{"compound": "ferrotapiolite (FeTa2O6)", "method": "r2SCAN+rVV10", "shear modulus [GPa]": 87, "Young's modulus [GPa]": 229}
{"compound": "Li2Mg3SnP4", "space_group": "P-3m1", "method": "r2SCAN", "shear modulus [GPa]": 19, "Young's modulus [GPa]": 50}
{"compound": "Pb2HfO6", "space_group": "P4_2/mnm", "method": "r2SCAN", "shear modulus [GPa]": 71, "Young's modulus [GPa]": 187}
{"compound": "MoO3", "space_group": "P2/c", "method": "r2SCAN+U", "shear modulus [GPa]": 41, "Young's modulus [GPa]": 89}
{"compound": "Ni5Pt3O12", "space_group": "R3c", "method": "r2SCAN", "shear modulus [GPa]": 86, "Young's modulus [GPa]": 227}
{"compound": "D022 TaAl3", "method": "r2SCAN", "shear modulus [GPa]": 115, "Young's modulus [GPa]": 272}
{"compound": "MgAl2Si2O8", "space_group": "Cmce", "method": "r2SCAN", "shear modulus [GPa]": 126, "Young's modulus [GPa]": 310}
{"compound": "skippenite (Bi2TeSe2)", "space_group": "R-3m", "method": "r2SCAN+rVV10", "shear modulus [GPa]": 20, "Young's modulus [GPa]": 49}
{"compound": "Na3Ga3SiSe8", "space_group": "P-1", "method": "r2SCAN+rVV10", "shear modulus [GPa]": 10, "Young's modulus [GPa]": 26}
{"compound": "GdGaO3", "space_group": "Pnma", "method": "r2SCAN", "shear modulus [GPa]": 91, "Young's modulus [GPa]": 235}
{"compound": "CuAu-type NaBi", "method": "r2SCAN", "shear modulus [GPa]": 15, "Young's modulus [GPa]": 39}
{"compound": "Sm5NiBi2", "space_group": "Pbam", "method": "r2SCAN", "shear modulus [GPa]": 31, "Young's modulus [GPa]": 78}
{"compound": "HfSnO4", "space_group": "P2/m", "method": "r2SCAN", "shear modulus [GPa]": 103, "Young's modulus [GPa]": 267}
{"compound": "Bi2SnS4", "space_group": "R-3m", "method": "r2SCAN", "shear modulus [GPa]": 17, "Young's modulus [GPa]": 41}
{"compound": "Y3Pa3Ge2Si9", "space_group": "Imm2", "method": "r2SCAN", "shear modulus [GPa]": 48, "Young's modulus [GPa]": 126}
{"compound": "LiScGeO4", "space_group": "P4_122", "method": "r2SCAN", "shear modulus [GPa]": 77, "Young's modulus [GPa]": 195}